First-principles data

HSE06 gives Ge on Al's site next to Ti on Al's site in wurtzite AlN (P63mc) (charge -1, spin 1/2, about Cs symmetry, nucleus: N with 3 Al at 1.80 to 2.00 Å and 1 Ti at 1.88 Å, 1.88 Å from the atom with the most spin) a ¹⁴N Fermi contact hyperfine constant of -4.06 MHz, a nitrogen-14 anisotropic hyperfine parameter (A∥ − a)/2 of -0.41 MHz, a ¹⁴N nuclear quadrupole coupling constant of 1.06 MHz, a η_EFG of 0.35, a Voronoi atomic spin population ρ of -0.010 electrons and a s contribution to the site's PAW-sphere spin magnetisation of -0.002 electrons.
PBEsol on HSE06 geometries predicts that a rhodium interstitial (Rh_i) in alpha-gallium nitride (charge +1, spin 1, about C3v symmetry, nucleus: N with 4 Ga at 1.94 to 1.95 Å, 5.52 Å from the atom with the most spin, mean of 3 alike) has a ¹⁴N Fermi contact hyperfine constant of 1.65 MHz, a nitrogen-14 anisotropic hyperfine parameter (A∥ − a)/2 of 0.23 MHz, a ¹⁴N nuclear quadrupole coupling constant of 0.05 MHz and a Voronoi atomic spin population ρ of 0.010 electrons.